Calculated properties

[PET-OMAD-S (machine-learned potential)] ZrTiSi in P4/nmm (remark: without LO-TO splitting): highest Γ-point phonon frequency = 338 1/cm
[DFT-r2SCAN] ε-FeSi-type NiSi, Ga incorporated on the Si sublattice, 25% Ga: DOS within ~0.4 eV of E_F = 0.294 states/eV per atom
[DD-PBE0] K4H4Se2Mo5O23 in C2: calculated largest energy gap near the Fermi level = 5.517 eV, calculated ε(lowest unoccupied) − ε(highest occupied) = 5.517 eV
[vdW-DF3-opt1] ScBi2AlO6 in P21/c, Cd substituting for Bi, 1 in 8 (remark: doubtful: it includes the strain energy of another functional's geometry): energy of substitution = 1.32 eV